DFT results

With rev-vdW-DF2, we obtain for CH3N(C)CHCN(C)CH3_ads on cobalt (0001) a minimum adsorbate–surface C–Co distance of 1.82 angstrom, a longest C–N bond in the adsorbed species of 1.46 angstrom and an internal C-C bond length of the adsorbate of 1.38 angstrom.
Calculations on CH3CH2CH2 adsorbed on Al/Co-terminated CoAl(110) with rev-vdW-DF2 yield a minimum adsorbate–surface C–Co distance of 2.18 angstrom, a minimum adsorbate–surface C–Al distance of 2.19 angstrom and a maximum C-C bond length within the adsorbate of 1.55 angstrom.